Simulation summary

diffusion of the interstitial C along the coincidence interface of Al-terminated θ-CuAl2(001) with Ta-terminated WC-type TaN(0001), matched at 3:15 surface cells, rotated by 15°, TaN strained by 0.1% and -3.7% | DFT-PBEsol (remark: the same calculation in r2SCAN missed its lab check; an idealized interface; some host atoms leave their sites in the lowest form) | ΔE_seg (reference: same defect in bulk CuAl2, negative = segregation favored): -0.50 eV
diffusion of the pair of substitutional P and a vacancy on Al sites along the (211) twin boundary in θ-CuAl2 | DFT-r2SCAN (remark: not checked against measurements) | ΔE_seg (reference: same defect in bulk CuAl2, negative = segregation favored): -0.65 eV